DFT results

DFT (r2SCAN) predicts that YMg2As2 (space group No. 164) has an electric field gradient Vzz at Y of -0.21 ×10²¹ V/m², an EFG asymmetry parameter η at the Y site of 0.00, an electric field gradient Vzz at Mg of 0.03 ×10²¹ V/m², an electric field gradient Vzz at As of 0.12 ×10²¹ V/m², an EFG asymmetry parameter η at the As site of 0.00 and an As quadrupolar coupling magnitude of 0.932 MHz.

DFT (r2SCAN) gives Ti6AuGa5 (space group No. 71) a NN Au–Ga separation of 2.75 Å and a NN Ti–Ga separation of 2.75 Å.